Computed values

Within DFT-PBEsol, AuBaGe [P-6m2] (remark: without LO-TO splitting) is found to have a highest phonon wavenumber at q = 0 (without LO–TO splitting) of 178 cm^-1.
TlSbTeO6 [P312] was studied in DFT-r2SCAN (remark: without LO-TO splitting), where its highest phonon wavenumber at q = 0 (without LO–TO splitting) equals 676 cm^-1.